Computed values

Br2S2Zr, Sb on the S site (site 1 of 2) in a sheet, 25% Sb by HISS -> calculated widest gap near the Fermi level 1.149 eV, calculated gap between filled and empty levels 1.149 eV, net spin moment of the cell 1 μB, largest spin moment on one atom 0.175 μB